formula  case  method  remark  ⁶⁷Zn C_Q [MHz]
amorphous Ga-Zn oxide (Ga:Zn = 1:5)  Zn atom (bonded to 4 O; 3.88 Å from the defect) at interstitial H (charge -1; as H on metal; nearest metals Zn at 1.6 Å, Zn at 1.7 Å, Zn at 2.7 Å, Zn at 2.9 Å and Zn at 3.0 Å)  LAK on r²SCAN geometries  such values missed their lab check; a learned potential made the glass; usually not the lowest form at this charge; includes a lasting rearrangement of the glass  29.6